First-principles data

hydroxylated α-Al2O3(0001), with 15.3 bridging OH per nm², reaction O-AlMeCl* + O → O-AlCl(CH2)* + OH (hydrogen abstraction by a radical; following O-H* + AlMe2Cl → O-AlMeCl* + CH4; the grafted Al is bonded to one O and two OH of the surface), 1.37 nm² cell
functional: r²SCAN+rVV10
highest occupied level of the slab relative to the vacuum level after the reaction and removal of any gaseous product: -5.72 eV
energy of the slab's lowest unoccupied state relative to the vacuum level after reaction and removal of any gas-phase product: -2.81 eV
net change over the step in the simulation cell's out-of-plane dipole (positive outwards, initial surface to final surface, any gas-phase product removed): 0.03 e Å

(101)-oriented alpha-cristobalite SiO2 with 4.9 Q3 Si-OH surface sites per nm², band of the rock of CH3 bonded to Si (mixed with the antisymmetric Si-C stretch of CH3 bonded to Si; the 2nd highest in wavenumber of 3 such; 2 modes per cell) at the reacting site before the step O-SiMe3* + SiH2Cl2 → O-SiH2Cl* + SiMe3Cl (earlier: SiMe3(NMe2) binds at O-H and loses NMe2 as HNMe2), in-plane cell area of 1.6 nm²
functional: r²SCAN+rVV10
remark: such values missed their lab check in r2SCAN+rVV10
harmonic freq. (intensity-weighted avg.): 762 cm-1
ν̃_harm with H replaced by ²H: 621 cm-1

H2O* → OH* + H* on Mo(321) precovered with 1.2 C6H6/nm², in-plane cell area 1.67 nm²
functional: rev-vdW-DF2
remark: this method missed its lab check on clean surfaces' barriers; any barrier to entering the layer is left out
apparent activation barrier, referenced to the gas-phase reactant: -0.45 eV

reaction Al(MeCp)Cl* → Al(MeCp)* + Cl* on Al-terminated D023-ZrAl3(110)
functional: r²SCAN+rVV10//rev-vdW-DF2
remark: the same calculation in rev-vdW-DF2 missed its lab check
activation energy from the adsorbed reactant: 0.17 eV

an adlayer of NH2 on Al-terminated NiAl(100), 1.0 nm² cell
functional: r²SCAN+rVV10//rev-vdW-DF2
remark: not checked against measurements
integral formation energy per adsorbate at 1.0 nm⁻², NH3(g)/H2(g) references: -1.90 eV
integral formation energy per adsorbate at 4.0 nm⁻², NH3(g)/H2(g) references: -1.67 eV
integral formation energy per adsorbate at 6.0 nm⁻², NH3(g)/H2(g) references: -1.50 eV
integral formation energy per adsorbate at 8.0 nm⁻², NH3(g)/H2(g) references: -1.39 eV
integral formation energy per adsorbate at 10.0 nm⁻², NH3(g)/H2(g) references: -1.27 eV
integral formation energy per adsorbate at 12.1 nm⁻², NH3(g)/H2(g) references: -1.17 eV

cubic rocksalt (B1) GaN with lithium and hafnium substituting 8.33% and 16.7% of the cations, respectively, stress-free, Ga36Hf8Li4N48 SQS supercell, one configuration
functional: DFT (PBEsol)
remark: the same calculation in r2SCAN+rVV10 missed its lab check
relative energy with respect to the wurtzite phase: 434.6 meV per formula unit

amorphous In-Ga-Zn-O (In:Ga:Zn = 2:1:1), O atom (bonded to 1 In, 1 Ga and 2 Zn; 3.67 Å from the defect) at an O vacancy with one H 3.1 Å away (charge -1; as H on metal; the missing O was bonded to 1 Ga and 2 Zn; the metals nearest to the vacant site are Zn at 1.6 Å, Ga at 1.6 Å, Zn at 2.2 Å, Zn at 2.6 Å and In at 3.3 Å)
functional: HSE06 on r²SCAN geometries
remark: such values missed their lab check; a learned potential made the glass; the structure isn't a minimum in HSE06; it may ionize in a larger cell; metals trap two of the electrons, and in HSE06 such forms are almost never as stable as charge +1
NQCC C_Q for ¹⁷O: -3.68 MHz

abstraction PtF6(g) + SiCl3(g) → PtF5(g) + SiCl3F(g)
functional: collision theory for hard spheres 5 Å across
remark: not checked against measurements; no saddle was found, and the real rate may be far lower
log10 of the upper-bound bimolecular rate constant in cm³/(molecule·s) at 100 °C (high-pressure limit): -9.6
log10 of the upper-bound bimolecular rate constant in cm³/(molecule·s) at 200 °C (high-pressure limit): -9.6
log10 of the upper-bound bimolecular rate constant in cm³/(molecule·s) at 300 °C (high-pressure limit): -9.5
log10 of the upper-bound bimolecular rate constant in cm³/(molecule·s) at 400 °C (high-pressure limit): -9.5

a single Rh adatom on Au(111)
functional: transition-state theory on PBEsol with r²SCAN+rVV10's prefactor
remark: the same calculation in r2SCAN+rVV10 missed its lab check on barriers; functionals disagree on its spin
surface-diffusion hop rate per path, lowest-barrier direction, 25 °C: 9.4e+09 s⁻¹
surface-diffusion hop rate per path, lowest-barrier direction, 100 °C: 2.9e+10 s⁻¹
surface-diffusion hop rate per path, lowest-barrier direction, 250 °C: 1e+11 s⁻¹

near-interface V_O plus F for SiO2 on Si(001) (interface model 3), distance from interface 1 into the amorphous SiO2: 0.4 Å
functional: HSE06 hybrid DFT
remark: one site in one model
net spin magnetic moment in charge state +1: 0.00 μB
nearest-neighbor distance of the F atom, to Si, charge state +1: 1.710 angstrom
atomic charge of F in the intrinsic atomic orbital basis, charge state +1: -0.46 e

zincblende gallium phosphide, nearest-neighbor N_P–Vac_Ga pair, charge -2, spin 1/2, about C1 symmetry, nucleus: Ga with 4 P at 2.34 to 2.38 Å, 2.34 Å from the atom with the most spin
functional: DD-PBE0 on HSE06 geometries
remark: the isotropic part lacks core polarization
gallium-69 contact hyperfine constant: -32.1 MHz
axial hyperfine coupling constant b of ⁶⁹Ga (with A∥ = a + 2b): 1.52 MHz

free-standing 1T-PtS2 monolayer with Nb at the Pt site
functional: HSE06 hybrid DFT
remark: a charge is only barely stable; such values missed their lab check
acceptor ionization energy (0/1-): 2.55 eV
Ec − ε(0/1-): 0.14 eV
Fermi-level position of the 0/-1 charge-state transition, with the vacuum level as zero: -4.47 eV

dangling bond on a Ge atom bonded to three Ge, with added OH, near the interface of GeO2 on Ge(001), depth in Ge = 1.5 Å, relative to interface 2
functional: HSE06 hybrid DFT
remark: one site in one model; the site was built around H, so may be tight; a lower structure may be missing; not checked against measurements
passivation energy relative to molecular O2 and H2, EF at Ge mid-gap, negative when exothermic: -2.94 eV
ΔE_pass (from H2O, 1/2 H2 released, EF at Ge midgap, negative if exothermic): -0.32 eV

baddeleyite (zirconia), nearest-neighbor F_O–N_O pair, charge +1, spin 1/2, on the O site with 3 Zr at a mean 2.09 Å and the O site with 3 Zr at a mean 2.09 Å, about C1 symmetry, nucleus: Zr with 5 O at 2.04 to 2.23 Å, 1 F at 2.20 Å and 1 N at 2.20 Å, 2.2 Å from the atom with the most spin
functional: HSE06 hybrid DFT
remark: this charge is never the stable one
f component of the site's PAW-sphere spin magnetisation: 0.001 electrons

gaseous Zr(OMe)4(NCMe), name: (acetonitrile)tetramethoxozirconium
functional: binary-encounter-Bethe (BEB) theory on Hartree-Fock orbitals with an ωB97M-V threshold
remark: not checked against measurements
total cross section for ionization by electron impact at 70 eV: 27.6 Å²
total cross section for ionization by electron impact at 100 eV: 27.6 Å²
total cross section for ionization by electron impact at 200 eV: 22.8 Å²
total cross section for ionization by electron impact at 500 eV: 13.8 Å²
total cross section for ionization by electron impact at 1000 eV: 8.45 Å²

amorphous In-Zn oxide (In:Zn = 2:1), O atom (bonded to 3 In and 1 Zn at 1.89 to 2.27 Å), defect-free, quenched sample 7
functional: HSE06 on r²SCAN geometries
remark: such values missed their lab check; a learned potential made the glass
NQCC C_Q for ¹⁷O: -2.38 MHz

adsorbed SiH2CH3 on the silicon-terminated (111) surface of C54-phase TiSi2 already bearing 5.9 iodine adatoms per square nanometer, in-plane cell area 1.36 nm²
functional: rev-vdW-DF2
remark: this method missed its lab check on clean surfaces; the surface itself rearranges; the layer has a lower arrangement that the search missed
formation energy relative to CH4(g), SiH4(g) and H2(g): -0.09 eV
E_ads − E_ads(clean surface), positive if weaker: 0.19 eV

gaseous SiH2FI, name: fluoroiodosilane
functional: binary-encounter-Bethe (BEB) theory on Hartree-Fock orbitals with an ωB97M-V threshold
remark: this method missed its lab check
σ_max (total electron-impact ionization): 9.19 Å²

amorphous GeS2, reaction S-S + NH3 → S-NH2 + H-S of one molecule with one S-S bond, at one 2.06 Å bond picked as typical, with the attacked S bonded to 1 S and 1 Ge, and the leaving S to 1 S and 1 Ge at an angle of 94° to the bond
functional: r²SCAN+rVV10
remark: barely checked against measurements; a learned potential made the glass; other bonds change too; probably about 0.2 eV too low, to judge by coupled cluster on molecules; the highest of 2 saddles; includes the molecule's move from another atom, where it may react more easily
E_act with respect to the molecule's most favorable state next to the bond: 2.14 eV

wurtzite AlN [P63mc], vanadium (V, which isn't a vacancy) on Al's site, net spin 1 μB at charge +1 and 2 μB at charge 0
functional: HSE06 hybrid DFT
remark: such values missed their lab check
0 K emission peak width (FWHM) for capture of a CBM electron by the +1 charge state: 0.65 eV
luminescence band width at 0 K for capture of a hole by the defect with charge 0: 0.63 eV

monoclinic (P21/c) ZrO2 with Na on 6.25% of the cation sites and compensating vacancies on 4.69% of the O sites, stress-free, one quasi-random Zr30Na2O61 cell
functional: HSE06 hybrid DFT
mean static k value at fixed strain: 18.7
minimum principal static dielectric constant (clamped, constant strain): 16.3
intermediate principal static κ at fixed strain: 19.5
largest principal static relative permittivity ε^S: 20.2

the reaction HfF* + H* → Hf* + HF* on Si-terminated HfSi(210) (axes b < c < a)
functional: harmonic transition-state theory on r²SCAN+rVV10//rev-vdW-DF2
remark: the same calculation in rev-vdW-DF2 missed its lab check on barriers; a lower minimum lies just before the saddle
base-10 logarithm of the per-site forward rate constant in s⁻¹ at 200 °C and unit coverages: -17.0
base-10 logarithm of the per-site forward rate constant in s⁻¹ at 300 °C and unit coverages: -11.8
base-10 logarithm of the per-site forward rate constant in s⁻¹ at 400 °C and unit coverages: -8.1

ZB indium phosphide, nearest-neighbor N_P–Vac_P pair, charge 0, spin 1/2, about C1 symmetry, nucleus: In with 1 N at 2.25 Å and 2 P at 2.64 Å, with the most spin
functional: HSE06 hybrid DFT
remark: this charge is never the stable one
net unpaired spin inside the atomic Voronoi polyhedron: 0.356 electrons
net s-electron spin within the atom's projector augmented-wave sphere: 0.135 electrons
Np↑ − Np↓ in the atom's PAW sphere: 0.130 electrons
atomic d spin population ρd (PAW sphere): 0.006 electrons

O_i point defect near the interface of a-ZrO2 on a-Al2O3, depth 4.9 Å in amorphous Al2O3 measured from interface 1, bonds to 2 Al and 1 O in the +2 charge state and to 4 Al in the -2 state, Fermi energy at the VBM of a-ZrO2, referenced to molecular O2
functional: HISS
remark: one site in one model; not converged with the cell's size; not checked against measurements
E_form(q = +2): -1.30 eV